Simulation summary

rev-vdW-DF2 predicts that atomic Cl adsorbed on Ru/Si-terminated CsCl-type RuSi(110) precovered with 14.4 Si per nm² (0.97 nm² cell) (remark: the surface itself rearranges) has a shortest bond from adsorbate Cl to surface Si of 2.11 Å.